First-principles data

- ordered In<sub>0.25</sub>Al<sub>0.75</sub>As<sub>0.25</sub>Sb<sub>0.75</sub> in Pmm2: r²SCAN bulk modulus B 56 GPa
- MnRuGe in P6<sub>3</sub>/mmc, with the lattice vectors of MnCoGe: PBEsol+DMFT calculated band gap E<sub>g</sub> 0.00 eV